DFT results

compound; symmetry; case; functional; remark; result; expt.
Al₄NP₂As; Pmm2, orthorhombic; -; AFQMC; -; cohesive energy 4.363 eV per atom; -
TiPtS₂Se₂; P3m1, trigonal; under uniaxial strain of -2% in the [1-100] direction; HSE06+D3(BJ); -; calculated E_gap 0.22 eV; -
magnesium peroxide; Pa-3, cubic; ε_biax = -4.5% in the (001) plane; HISS; without LO-TO splitting; highest Γ-point phonon frequency 1082 cm^-1; -
TaAl; I4₁/amd, tetragonal; -; MS2; doubtful: it includes the strain energy of another functional's geometry; ΔH_f -0.17 eV per atom; TaAl (phase not stated): formation enthalpy -19.2 kcal/mol (298 K)
CaScZn4; Pmmm; -2% biaxial strain in the (001) plane; HSE06; -; calculated E_gap 0.00 eV; -
Cu₂ZnGeTe₄; I-4, tetragonal; under uniaxial strain of +1% in the [100] direction; SevenNet-l3i5 (machine-learned potential); -; lowest zone-center optical phonon frequency (negative if imaginary) 50.92 cm^-1; -
tetragonal potassium niobate; -; under uniaxial strain of -3% in the [001] direction; LDA; doubtful; "elastic strain energy 9.924 meV per atom; uniaxial stress (tension positive) -10.09 GPa"; -
GaAlAsSb; Pmm2, orthorhombic; under biaxial strain of -2.4% in the (001) plane, other dimensions fixed; r2SCAN; -; "elastic strain energy 14.09 meV per atom; ⟨σ_∥⟩ (tension positive) -3.813 GPa"; -
AgAl₄; R-3m, rhombohedral; -; r2SCAN; -; V/N 16.2 A^3/atom; -
Ti2Rh3Au; P2/m; -; r2SCAN; -; average bond length from Au to its 12 closest atoms 2.739 Å; -
FrCsPb₂F₆; Fm-3m, cubic; -; r²SCAN+rVV10; -; calculated E_gap 3.07 eV; -
Na₂PbGeSe₄; Cm, monoclinic; ε_biax = +1.5% in the (010) plane; LC-ωPBE; -; calculated minimum direct band gap 6.819 eV; -
CaSn₂O₅; Cmcm, orthorhombic; -; HSE06; -; calculated E_gap 3.29 eV; -
RbNaCa₂AsSb; P4mm, tetragonal; -; LDA; -; V/N 33.4 A^3/atom; -
YSc3O8; Cm; +1.6% biaxial strain in the (010) plane; SevenNet-l3i5 (machine-learned potential); -; "elastic strain energy 4.249 meV per atom; ⟨σ_∥⟩ (tension positive) 3.725 GPa"; -
Ti3Sn; Cmcm; -; PBEsol; -; ρ(300 K) 87.2 μΩ cm; -
MgCrH₆; R-3, rhombohedral; -; PBEsol; -; V/N 6.2 A^3/atom; -
Hf3NiIr2Cu3Al3; Imm2; -; PBEsol; -; "density of states N(E) averaged over approximately E_F ± 0.4 eV 0.502 states/eV per atom; VRH shear modulus G 41.95 GPa; Young's modulus E in the Hill approximation 116.6 GPa; highest Gamma-point phonon wavenumber of the calculated cell 305.0 cm^-1; mixing energy relative to HfIrCuAl and HfNiCuAl in the F-43m structure 2.070 meV per atom; ν_VRH 0.390"; -
anti-CdI2-type tantalum hemicarbide; -; [11-20]–[1-100] shear strain: +2.4%; LDA (VWN); doubtful; ⟨v_F⟩ 3.897 10⁵ m/s; -
Ag6BiSb; Pmm2; -; MACE-MPA-0 (machine-learned potential); -; V/N 20.7 A^3/atom; -
Cs₄AuBr₃; Cmmm, orthorhombic; -; HSE06; -; ΔH_f -1.54 eV per atom; -
Ti₅Co; P4/mmm, tetragonal; -; PBEsol; -; "density of states N(E) averaged over approximately E_F ± 0.2 eV 1.203 states/eV per atom; spin polarization near the Fermi level -2.30 %; VRH shear modulus G 50.15 GPa; Young's modulus E in the Hill approximation 133.6 GPa; elastic tensor component C11 219.1 GPa; elastic tensor component C12 85.35 GPa"; -
YAg; P6₃/mmc, hexagonal; -; HSE06; without LO-TO splitting; highest Γ-point phonon frequency 137 cm^-1; -
NbVS₅; P2₁/m, monoclinic; -; r2SCAN; doubtful: it includes the strain energy of another functional's geometry; mixing energy relative to V₂S₅ and Nb₂S₅ in the P21/m structure 17.34 meV per atom; -
Li₂GaBO₄; I-4, tetragonal; -; PBEsol; -; "lowest zone-center optical phonon frequency (negative if imaginary) 251.3 cm^-1; mean high-frequency relative permittivity 3.187; directionally averaged long-wavelength refractive index 1.785; optical birefringence (extraordinary minus ordinary) 0.049"; -
ScGa₂AlN₄; P-4m2, tetragonal; ε_biax = -2% in the (110) plane; PBE0; -; calculated minimum direct band gap 4.616 eV; -
Cu₃Sc₃SiSe₈; P-4, tetragonal; ε_biax = -1.2% in the (001) plane; PET-OMAD-S (machine-learned potential); -; V/N 23.7 A^3/atom; -
Ca₂Zn₂S₃Se; Pm, monoclinic; -; AM05; -; hole conductivity effective mass (directional harmonic mean) 0.559 m0; -
SnPbGe₃Si₃; Pm, monoclinic; ε_biax = -0.8% in the (001) plane; PBEsol0; -; V/N 23.9 A^3/atom; -
In3BN4; P-43m; -; rev-vdW-DF2; -; K_0 159 GPa; -
SrSnS₃; R-3c, rhombohedral; cell parameters taken from BaSnS₃; PBEsol; -; calculated minimum direct band gap 0.370 eV; -
Y₄GePTe₂; P2/m, monoclinic; -; r2SCAN; -; "density 5.529 g/cm3; average nearest-neighbor distance ⟨d_NN⟩ 2.925 Å; lattice parameter along the a axis 7.256 Å; b 4.192 Å; unit cell dimension c 7.458 Å; angle between the a and c axes of the conventional cell 109.0 degrees"; -